DFT results

HfSnS2 (R-3m) was studied in DFT-r2SCAN, where its intraband plasma frequency equals 5.33 eV, its Fermi-surface rms average of vF equals 7.47 ×10⁵ m/s, its ρλ equals 13.9 ×10⁻¹⁶ Ω m², its smallest principal plasma frequency equals 3.61 eV, its Drude plasma energy (maximum over directions) equals 6.01 eV and its resistivity–mean free path product along the best axis equals 11.4 ×10⁻¹⁶ Ω m².
Within DFT-r2SCAN, Sc2Ni6Al (No. 164) is found to have an intraband plasma frequency of 3.68 eV, a Fermi-surface rms average of vF of 3.57 ×10⁵ m/s, a ρλ of 13.8 ×10⁻¹⁶ Ω m², a smallest principal plasma frequency of 2.97 eV, a Drude plasma energy (maximum over directions) of 4.79 eV and a resistivity–mean free path product along the best axis of 9.19 ×10⁻¹⁶ Ω m².
Within DFT-r2SCAN, La2FeRu2 (No. 71) is found to have an intraband plasma frequency of 3.06 eV, a Fermi-surface rms average of vF of 4.04 ×10⁵ m/s, a ρλ of 22.6 ×10⁻¹⁶ Ω m², a smallest principal plasma frequency of 2.87 eV, a Drude plasma energy (maximum over directions) of 3.23 eV and a resistivity–mean free path product along the best axis of 21.3 ×10⁻¹⁶ Ω m².
HfPd6Zn5 (No. 65) was studied in DFT-r2SCAN, where its intraband plasma frequency equals 4.60 eV, its Fermi-surface rms average of vF equals 6.89 ×10⁵ m/s, its ρλ equals 16.7 ×10⁻¹⁶ Ω m², its smallest principal plasma frequency equals 2.89 eV, its Drude plasma energy (maximum over directions) equals 6.07 eV and its resistivity–mean free path product along the best axis equals 10.0 ×10⁻¹⁶ Ω m².